First-principles data

Co<sub>3</sub>NiSi<sub>8</sub> (C2/m), uniaxial strain ε = +1% along [010] / GFN1-xTB (tight binding) / energy relative to the unstrained cell 0.539 meV/atom / uniaxial stress, positive in tension 1.220 GPa
alpha-quartz silica, biaxially strained by +1.5% in the (11-20) plane / PET-MAD-S 1.6 (machine-learned potential) / energy relative to the unstrained cell 1.897 meV/atom / mean in-plane stress, positive in tension 1.598 GPa
Fe<sub>2</sub>PtPdNi<sub>4</sub> (Pmmm), biaxially strained by +1% in the (001) plane / EAM (force field) / energy relative to the unstrained cell 0.901 meV/atom / mean in-plane stress, positive in tension 1.181 GPa
WMoO<sub>4</sub> (P-6m2), uniaxial strain ε = -1% along [1-100] / PBE+D3(BJ) / energy relative to the unstrained cell 1.668 meV/atom / uniaxial stress, positive in tension -4.557 GPa
InGa<sub>3</sub>P<sub>4</sub> (R3m), biaxially strained by +3% in the (0001) plane / DFT-PBEsol / energy relative to the unstrained cell 18.99 meV/atom / mean in-plane stress, positive in tension 4.624 GPa
brizziite (sodium antimonate), biaxially strained by -0.5% in the (0001) plane / DFT-r2SCAN / energy relative to the unstrained cell 0.700 meV/atom / mean in-plane stress, positive in tension -1.591 GPa
SnSiO<sub>4</sub> (P2), biaxially strained by -0.8% in the (100) plane / MACE-MPA-0 (machine-learned potential) / energy relative to the unstrained cell 0.350 meV/atom / mean in-plane stress, positive in tension -0.466 GPa
delafossite copper aluminum oxide (R-3m), biaxially strained by +2.4% in the (0001) plane / DFT-PBE / energy relative to the unstrained cell 10.96 meV/atom / mean in-plane stress, positive in tension 7.106 GPa
cubic barium titanate, +2% [001] uniaxial strain, lateral dimensions fixed / DFT (LDA) / energy relative to the unstrained cell 4.624 meV/atom / uniaxial stress, positive in tension 6.224 GPa
Rb<sub>2</sub>Ca<sub>2</sub>AsSb (P4mm), biaxially strained by +1.5% in the (001) plane / DFT-PBEsol / energy relative to the unstrained cell 1.655 meV/atom / mean in-plane stress, positive in tension 0.496 GPa
orthorhombic nickel germanide (Pnma), under biaxial strain of +1.5% in the (001) plane, other dimensions fixed / PET-OMAD-S (machine-learned potential) / energy relative to the unstrained cell 6.234 meV/atom / mean in-plane stress, positive in tension 4.887 GPa
MnNi<sub>4</sub>Co<sub>5</sub> (P3m1), uniaxial strain ε = -3% along [1-100] / MEAM (force field) / energy relative to the unstrained cell 7.828 meV/atom / uniaxial stress, positive in tension -7.546 GPa
Mg3ZnO4 (Pm-3m), +1.2% shear strain between [001] and [110] / rigid-ion Morse (force field) / energy relative to the unstrained cell 0.463 meV/atom / shear stress 1.313 GPa
perovskite lutetium chromite, biaxially strained by +3% in the (001) plane / DFT-PBEsol (remark: not the ground state; doubtful) / energy relative to the unstrained cell 20.00 meV/atom
TiNb<sub>2</sub>TaO<sub>8</sub> (Pm), biaxially strained by +2.4% in the (010) plane / SevenNet-0 (machine-learned potential) / energy relative to the unstrained cell 12.24 meV/atom / mean in-plane stress, positive in tension 6.687 GPa
cubic zinc sulfide, biaxially strained by -1% in the (111) plane / DFT (LDA) / energy relative to the unstrained cell 1.937 meV/atom / mean in-plane stress, positive in tension -1.712 GPa
4H-germanium (P6<sub>3</sub>/mmc), biaxially strained by -1.5% in the (10-10) plane / DFT-r2SCAN / energy relative to the unstrained cell 5.890 meV/atom / mean in-plane stress, positive in tension -2.781 GPa
YSc<sub>2</sub>Ga<sub>2</sub>N<sub>5</sub> (Imm2), +1.6% [001] uniaxial strain, lateral dimensions fixed / PET-OMAD-S+D3(BJ) (machine-learned potential) / energy relative to the unstrained cell 3.350 meV/atom / uniaxial stress, positive in tension 5.923 GPa
Be3CdO4 (Pm), +1.5% biaxial strain in the (001) plane / CHGNet 0.3.0 (machine-learned potential) / energy relative to the unstrained cell 3.049 meV/atom / mean in-plane stress, positive in tension 3.364 GPa
Hf2CuAl3 (Cm), -3% biaxial strain in the (001) plane / PET-MAD-S 1.6 (machine-learned potential) / energy relative to the unstrained cell 26.04 meV/atom / mean in-plane stress, positive in tension -8.598 GPa
ScGaZnO4 (R3m), -1.5% uniaxial strain along [11-20] / DFT-PBE / energy relative to the unstrained cell 1.534 meV/atom / uniaxial stress, positive in tension -2.674 GPa
TaNb2P3 (Cm), +3% shear strain between [001] and [010] / DFT-PBEsol / energy relative to the unstrained cell 8.927 meV/atom / shear stress 6.122 GPa
h-boron nitride (P6<sub>3</sub>/mmc), uniaxial strain ε = -1.2% along [11-20] / DFT (LDA) / energy relative to the unstrained cell 3.784 meV/atom / uniaxial stress, positive in tension -10.85 GPa
ZrCl<sub>4</sub> (zirconium tetrachloride) (P2/c), -3% [100] uniaxial strain, lateral dimensions fixed / PBE+D3(BJ) / energy relative to the unstrained cell 2.219 meV/atom / uniaxial stress, positive in tension -0.710 GPa